Compound; Symmetry; Case; Theory; Remark; Result
K2SBr3Cl3; Fmm2; -; PBEsol; -; "onset energy of strong light absorption (abs. coeff. 10/μm) 2.008 eV; R at 589 nm 32.68 %; 589 nm refractive index 3.483; absorption index k at 589 nm 0.774; 193 nm refractive index 1.788; absorption index k at 193 nm 0.172"
TaRh2Al; P4/mmm; -; PET-MAD-S 1.6 (machine-learned potential); -; lowest optical phonon frequency at Γ (imaginary shown as negative) 109.5 cm-1
TiGa7; Fm-3m; -; PBEsol+DMFT; -; "max. long-lived d moment (PM state) 0.204 μ_B; largest unscreened (instantaneous) d-shell local moment 1.675 μ_B; quasiparticle mass enhancement 1.095"
ordered PbS₀.₅Te₀.₅; No. 123; -; SevenNet-l3i5 (machine-learned potential); -; "elastic constant C44 10.91 GPa; Poisson's ratio (Hill) 0.289; polycrystalline longitudinal sound velocity 2.966 km s⁻¹; transverse wave speed c_T in a polycrystalline solid 1.617 km s⁻¹; Debye temperature (elastic) 170.0 K"
Ga₂B₂N₃P; No. 156; -; HSE06; -; calculated electronic band gap 0.00 eV
ordered In₀.₅Al₀.₅P; No. 115; -; PBEsol; without LO-TO splitting; highest Γ-point phonon frequency 413 cm-1
AgAuCu2In8; I4/mmm; -; r2SCAN; -; enthalpy of formation -0.12 eV atom⁻¹
MoVS₂Se₂; No. 160; (0001) biaxial strain, ε = -2.4%; rev-vdW-DF2; -; magnetization M 0.12 μB/atom
LaNiO6I; P312; -; PBEsol+DMFT; -; calculated electronic band gap 3.51 eV
Tl₆YLu; No. 123; applied [100]–[001] shear of +3%; PBEsol; -; "DOS near E_F (about ±0.2 eV) 0.435 states/eV per atom; E(ε) − E(0) 2.129 meV atom⁻¹; shear component of the stress tensor 0.894 GPa"
PtRu₂Nb; No. 123; -; SCAN+rVV10; -; enthalpy of formation -0.55 eV atom⁻¹
MnSc₂TeO₈; No. 65; spin polarization neglected; PBEsol; -; average volume per atom 11.1 Å3/atom